T-phase (P42/nmc) HfO₂ (001) film with 6 layers of metal ions and vacuum on both sides, Miller indices referred to a 3.6 × 3.6 × 5.2 Å cell, under -3% biaxial strain, clean surfaces by LDA on r2SCAN+rVV10 geometries (remark: not checked against measurements; it may have no barrier to the lower form; only metastable) => E_surf (mean of both faces, relative to the equally strained crystal) 1.69 J m-2, E_rel (ref. bulk m-phase, P21/c, at zero strain) 597.6 meV per cation, magnitude of the vacuum potential step across the slab 0.00 eV
unsupported 6-cation-layer ZrO₂ (001) slab cleaved from the antipolar Pbca phase, Miller indices referred to a 10.1 × 5.3 × 5.1 Å cell, clean surface by one-shot HSE06 on r2SCAN+rVV10 orbitals and geometries (remark: not checked against measurements; it may have no barrier to the lower form; only metastable) => E_surf (mean of both faces) 1.67 J m-2, energy with respect to the bulk monoclinic (P21/c) phase 515.3 meV per cation
a free-standing (100) film of 6 cation layers cut from non-polar orthorhombic (Pbcn) Hf0.5Zr0.5O2, indexed on a 4.9 × 5.7 × 5.2 Å cell, Hf and Zr in alternate planes, bare by one-shot HSE06 on r2SCAN+rVV10 orbitals and geometries (remark: not checked against measurements; it may have no barrier to the lower form; only metastable) => E_surf (mean of both faces) 1.89 J m-2, energy with respect to the bulk monoclinic (P21/c) phase 664.2 meV per cation